Calculated properties

r2SCAN with independent particles and HSE06's gap, at 150 nm predicts that cubic AlLiK2F6 (gap: HSE06, wavelength: 150, thickness: 500) has a real part of the refractive index at 150 nm (provided the direct gap exceeds the photon energy) of 1.51 and a birefringence at 150 nm (if below the direct band gap) of 0.000.